r2SCAN on r2SCAN+rVV10 geometries gives a surface Ir atom (bonded to 9 Ir, and to Cl of the adsorbate; 1.2 Å below the adsorbate-free surface's top heavy atom; one of 3 alike) beside reacted TaCl5 (split into Cl4Ta (on Ir and O) and Cl (on Ir)) on Ir(111)-(2×2) with 0.25 ML of O in fcc sites (coverage 0.98 per nm²) (remark: other products may be lower) a ground-state q$_{Bader}$(Ir) of 0.13 e, a net Bader charge of the core-ionized iridium atom, core-hole charge included of -0.04 e and an initial-state Ir 4f7/2 CLS range over like atoms (max − min) of 0.07 eV.